{"compound": "W", "space_group": "#229", "system": "Os_W at the 71° mixed 1/2⟨111⟩ dislocation, b = 1/2⟨111⟩, line direction ⟨111⟩, slip plane (110), defect spacing of 8.2 Å along the line", "method": "PBEsol", "distance between Os and its closest neighboring atom at the core [Å]": 2.47, "Löwdin charge on Os at the dislocation core [e]": 0.24, "distance of the lowest-energy site from the dislocation core centre [Å]": 1.3, "excess Voronoi volume of its most stable site in the clean dislocation core [%]": -3.1}